Simulation summary

According to r2SCAN meta-GGA, Fe4CoPtSi2 in P-4m2 has an interband part of Im ε(ω) at a photon energy of 0.5 eV of 20, an interband part of Im ε(ω) at a photon energy of 0.75 eV of 12, an interband part of Im ε(ω) at a photon energy of 1 eV of 15, an interband part of Im ε(ω) at a photon energy of 1.25 eV of 21, an interband part of Im ε(ω) at a photon energy of 1.5 eV of 28 and an interband part of Im ε(ω) at a photon energy of 2 eV of 20. According to r2SCAN meta-GGA, CaIrAl4 in Pmma has an interband part of Im ε(ω) at a photon energy of 3 eV of 19 and an interband part of Im ε(ω) at a photon energy of 5 eV of 7.0. According to r2SCAN meta-GGA, Pd4Au2Bi3 in C2/m has an interband part of Im ε(ω) at a photon energy of 3 eV of 14 and an interband part of Im ε(ω) at a photon energy of 5 eV of 6.6. According to r2SCAN meta-GGA, YCuGe3 in P2/m has an interband part of Im ε(ω) at a photon energy of 0.5 eV of 68, an interband part of Im ε(ω) at a photon energy of 0.75 eV of 47, an interband part of Im ε(ω) at a photon energy of 1 eV of 38, an interband part of Im ε(ω) at a photon energy of 1.25 eV of 33, an interband part of Im ε(ω) at a photon energy of 1.5 eV of 33 and an interband part of Im ε(ω) at a photon energy of 2 eV of 25. At the r2SCAN meta-GGA level, Mg2CrH6 in Fm-3m shows an interband part of Im ε(ω) at a photon energy of 0.5 eV of 7.9, an interband part of Im ε(ω) at a photon energy of 0.75 eV of 1.0, an interband part of Im ε(ω) at a photon energy of 1 eV of 0.23, an interband part of Im ε(ω) at a photon energy of 1.25 eV of 0.06, an interband part of Im ε(ω) at a photon energy of 1.5 eV of 0.02 and an interband part of Im ε(ω) at a photon energy of 2 eV of 0.00. At the r2SCAN meta-GGA level, La2Rh2Zn15 in R-3m shows an interband part of Im ε(ω) at a photon energy of 3 eV of 10 and an interband part of Im ε(ω) at a photon energy of 5 eV of 7.5. According to r2SCAN meta-GGA, Sr2Ni2Zn15 in R-3m has an interband part of Im ε(ω) at a photon energy of 0.5 eV of 153, an interband part of Im ε(ω) at a photon energy of 0.75 eV of 80, an interband part of Im ε(ω) at a photon energy of 1 eV of 48, an interband part of Im ε(ω) at a photon energy of 1.25 eV of 35, an interband part of Im ε(ω) at a photon energy of 1.5 eV of 27 and an interband part of Im ε(ω) at a photon energy of 2 eV of 21. According to r2SCAN+U+rVV10, Rb2NiBr4Cl2 in I4/mmm has an interband part of Im ε(ω) at a photon energy of 0.5 eV of 12, an interband part of Im ε(ω) at a photon energy of 0.75 eV of 6.4, an interband part of Im ε(ω) at a photon energy of 1 eV of 6.5, an interband part of Im ε(ω) at a photon energy of 1.25 eV of 3.2, an interband part of Im ε(ω) at a photon energy of 1.5 eV of 0.79 and an interband part of Im ε(ω) at a photon energy of 2 eV of 0.75. At the r2SCAN meta-GGA level, PrCu2Sn2 in P4/nmm shows an interband part of Im ε(ω) at a photon energy of 0.5 eV of 57, an interband part of Im ε(ω) at a photon energy of 0.75 eV of 32, an interband part of Im ε(ω) at a photon energy of 1 eV of 20, an interband part of Im ε(ω) at a photon energy of 1.25 eV of 19, an interband part of Im ε(ω) at a photon energy of 1.5 eV of 18 and an interband part of Im ε(ω) at a photon energy of 2 eV of 21. According to r2SCAN meta-GGA, Pd3AuSn2 in Pmc21 has an interband part of Im ε(ω) at a photon energy of 3 eV of 9.4 and an interband part of Im ε(ω) at a photon energy of 5 eV of 7.6. At the r2SCAN meta-GGA level, Sc2AuGe2 in P4/mbm shows an interband part of Im ε(ω) at a photon energy of 3 eV of 13 and an interband part of Im ε(ω) at a photon energy of 5 eV of 8.7. According to r2SCAN meta-GGA, MgPd4Zn2Ge in P4/mmm has an interband part of Im ε(ω) at a photon energy of 0.5 eV of 59, an interband part of Im ε(ω) at a photon energy of 0.75 eV of 40, an interband part of Im ε(ω) at a photon energy of 1 eV of 19, an interband part of Im ε(ω) at a photon energy of 1.25 eV of 11, an interband part of Im ε(ω) at a photon energy of 1.5 eV of 7.6 and an interband part of Im ε(ω) at a photon energy of 2 eV of 6.8. At the r2SCAN meta-GGA level, Pt9CuGa2 in P4/mmm shows an interband part of Im ε(ω) at a photon energy of 0.5 eV of 61, an interband part of Im ε(ω) at a photon energy of 0.75 eV of 51, an interband part of Im ε(ω) at a photon energy of 1 eV of 43, an interband part of Im ε(ω) at a photon energy of 1.25 eV of 28, an interband part of Im ε(ω) at a photon energy of 1.5 eV of 25 and an interband part of Im ε(ω) at a photon energy of 2 eV of 36. According to r2SCAN meta-GGA, Sc3GeN in P4/mbm has an interband part of Im ε(ω) at a photon energy of 3 eV of 12 and an interband part of Im ε(ω) at a photon energy of 5 eV of 9.7. According to r2SCAN meta-GGA, CaCu3Sn2 in C2/m has an interband part of Im ε(ω) at a photon energy of 3 eV of 12 and an interband part of Im ε(ω) at a photon energy of 5 eV of 5.6. According to r2SCAN meta-GGA, La4CNF2 in P2/m has an interband part of Im ε(ω) at a photon energy of 0.5 eV of 39, an interband part of Im ε(ω) at a photon energy of 0.75 eV of 19, an interband part of Im ε(ω) at a photon energy of 1 eV of 23, an interband part of Im ε(ω) at a photon energy of 1.25 eV of 9.4, an interband part of Im ε(ω) at a photon energy of 1.5 eV of 4.2 and an interband part of Im ε(ω) at a photon energy of 2 eV of 3.7. According to r2SCAN+rVV10, PtSnTe4 in P2/m has an interband part of Im ε(ω) at a photon energy of 0.5 eV of 12, an interband part of Im ε(ω) at a photon energy of 0.75 eV of 22, an interband part of Im ε(ω) at a photon energy of 1 eV of 39, an interband part of Im ε(ω) at a photon energy of 1.25 eV of 31, an interband part of Im ε(ω) at a photon energy of 1.5 eV of 34 and an interband part of Im ε(ω) at a photon energy of 2 eV of 30. According to r2SCAN meta-GGA, Sc2RhAl in Fm-3m has an interband part of Im ε(ω) at a photon energy of 0.5 eV of 44, an interband part of Im ε(ω) at a photon energy of 0.75 eV of 60, an interband part of Im ε(ω) at a photon energy of 1 eV of 33, an interband part of Im ε(ω) at a photon energy of 1.25 eV of 15, an interband part of Im ε(ω) at a photon energy of 1.5 eV of 9.3 and an interband part of Im ε(ω) at a photon energy of 2 eV of 6.3. At the r2SCAN meta-GGA level, HfPd5Pt6 in P2/m shows an interband part of Im ε(ω) at a photon energy of 3 eV of 12 and an interband part of Im ε(ω) at a photon energy of 5 eV of 6.9. According to r2SCAN meta-GGA, La2Ni4Sn3Sb in P-4m2 has an interband part of Im ε(ω) at a photon energy of 0.5 eV of 60, an interband part of Im ε(ω) at a photon energy of 0.75 eV of 29, an interband part of Im ε(ω) at a photon energy of 1 eV of 21, an interband part of Im ε(ω) at a photon energy of 1.25 eV of 19, an interband part of Im ε(ω) at a photon energy of 1.5 eV of 16 and an interband part of Im ε(ω) at a photon energy of 2 eV of 14. At the r2SCAN meta-GGA level, MgHfRhIr in F-43m shows an interband part of Im ε(ω) at a photon energy of 3 eV of 8.3 and an interband part of Im ε(ω) at a photon energy of 5 eV of 12. At the r2SCAN meta-GGA level, ScPdZn in P-62m shows an interband part of Im ε(ω) at a photon energy of 0.5 eV of 113, an interband part of Im ε(ω) at a photon energy of 0.75 eV of 61, an interband part of Im ε(ω) at a photon energy of 1 eV of 35, an interband part of Im ε(ω) at a photon energy of 1.25 eV of 24, an interband part of Im ε(ω) at a photon energy of 1.5 eV of 19 and an interband part of Im ε(ω) at a photon energy of 2 eV of 17. At the r2SCAN meta-GGA level, La2TaNbN5 in Cmc21 shows an interband part of Im ε(ω) at a photon energy of 0.5 eV of 23, an interband part of Im ε(ω) at a photon energy of 0.75 eV of 19, an interband part of Im ε(ω) at a photon energy of 1 eV of 5.5, an interband part of Im ε(ω) at a photon energy of 1.25 eV of 3.6, an interband part of Im ε(ω) at a photon energy of 1.5 eV of 4.2 and an interband part of Im ε(ω) at a photon energy of 2 eV of 1.8. According to r2SCAN meta-GGA, CaMg2Au2 in I4/mmm has an interband part of Im ε(ω) at a photon energy of 0.5 eV of 43, an interband part of Im ε(ω) at a photon energy of 0.75 eV of 69, an interband part of Im ε(ω) at a photon energy of 1 eV of 32, an interband part of Im ε(ω) at a photon energy of 1.25 eV of 17, an interband part of Im ε(ω) at a photon energy of 1.5 eV of 17 and an interband part of Im ε(ω) at a photon energy of 2 eV of 12. At the r2SCAN meta-GGA level, Ca4Au in Fdd2 shows an interband part of Im ε(ω) at a photon energy of 0.5 eV of 62, an interband part of Im ε(ω) at a photon energy of 0.75 eV of 42, an interband part of Im ε(ω) at a photon energy of 1 eV of 27, an interband part of Im ε(ω) at a photon energy of 1.25 eV of 16, an interband part of Im ε(ω) at a photon energy of 1.5 eV of 12 and an interband part of Im ε(ω) at a photon energy of 2 eV of 4.7. According to r2SCAN meta-GGA, SrCuSn2 in Cmcm has an interband part of Im ε(ω) at a photon energy of 0.5 eV of 28, an interband part of Im ε(ω) at a photon energy of 0.75 eV of 19, an interband part of Im ε(ω) at a photon energy of 1 eV of 14, an interband part of Im ε(ω) at a photon energy of 1.25 eV of 20, an interband part of Im ε(ω) at a photon energy of 1.5 eV of 14 and an interband part of Im ε(ω) at a photon energy of 2 eV of 16. According to r2SCAN meta-GGA, HfTiZn in P4/mmm has an interband part of Im ε(ω) at a photon energy of 0.5 eV of 28, an interband part of Im ε(ω) at a photon energy of 0.75 eV of 21, an interband part of Im ε(ω) at a photon energy of 1 eV of 26, an interband part of Im ε(ω) at a photon energy of 1.25 eV of 25, an interband part of Im ε(ω) at a photon energy of 1.5 eV of 25 and an interband part of Im ε(ω) at a photon energy of 2 eV of 28. According to r2SCAN meta-GGA, RuBiAs in P21/c has an interband part of Im ε(ω) at a photon energy of 0.5 eV of 73, an interband part of Im ε(ω) at a photon energy of 0.75 eV of 39, an interband part of Im ε(ω) at a photon energy of 1 eV of 25, an interband part of Im ε(ω) at a photon energy of 1.25 eV of 18, an interband part of Im ε(ω) at a photon energy of 1.5 eV of 15 and an interband part of Im ε(ω) at a photon energy of 2 eV of 19. According to r2SCAN+rVV10, YAuBi2 in I4/mmm has an interband part of Im ε(ω) at a photon energy of 0.5 eV of 63, an interband part of Im ε(ω) at a photon energy of 0.75 eV of 42, an interband part of Im ε(ω) at a photon energy of 1 eV of 39, an interband part of Im ε(ω) at a photon energy of 1.25 eV of 31, an interband part of Im ε(ω) at a photon energy of 1.5 eV of 32 and an interband part of Im ε(ω) at a photon energy of 2 eV of 31. According to r2SCAN meta-GGA, VFeZn2 in I4/mmm has an interband part of Im ε(ω) at a photon energy of 3 eV of 15 and an interband part of Im ε(ω) at a photon energy of 5 eV of 10. At the r2SCAN meta-GGA level, TbIr2Ge2 in P4/nmm shows an interband part of Im ε(ω) at a photon energy of 3 eV of 11 and an interband part of Im ε(ω) at a photon energy of 5 eV of 8.4. At the r2SCAN meta-GGA level, Pd2PtSn in F-43m shows an interband part of Im ε(ω) at a photon energy of 0.5 eV of 50, an interband part of Im ε(ω) at a photon energy of 0.75 eV of 14, an interband part of Im ε(ω) at a photon energy of 1 eV of 9.7, an interband part of Im ε(ω) at a photon energy of 1.25 eV of 12, an interband part of Im ε(ω) at a photon energy of 1.5 eV of 13 and an interband part of Im ε(ω) at a photon energy of 2 eV of 9.6.